Computed values

Within ωB97X-D3(BJ), gaseous [(AlF3)2]⁺ (doublet, cation of: aluminium trifluoride dimer) is found to have a Hirshfeld charge q(Al) per atom of 0.86 e, a minimum Hirshfeld charge on a single F atom of -0.23 e, a maximum Hirshfeld atomic charge q_max(F) of 0.00 e, a Hirshfeld spin population ρ_spin of each Al of 0.01, a minimum F atomic spin population (Hirshfeld) of 0.00 and a most positive spin population of an individual fluorine atom from Hirshfeld analysis of 0.49.
gaseous [(AlH3)2]⁺ (doublet, cation of: aluminium trihydride dimer) was studied in ωB97X-D3(BJ), where its Hirshfeld charge q(Al) per atom equals 0.62 e, its minimum Hirshfeld charge on a single H atom equals -0.08 e, its maximum Hirshfeld atomic charge q_max(H) equals 0.02 e, its Hirshfeld spin population ρ_spin of each Al equals 0.24, its minimum H atomic spin population (Hirshfeld) equals 0.01 and its most positive spin population of an individual hydrogen atom from Hirshfeld analysis equals 0.19.
Within ωB97X-D3(BJ), gaseous [AlH3]2 (name: aluminium trihydride dimer) is found to have a Hirshfeld charge q(Al) per atom of 0.40 e, a minimum Hirshfeld charge on a single H atom of -0.15 e and a maximum Hirshfeld atomic charge q_max(H) of -0.10 e.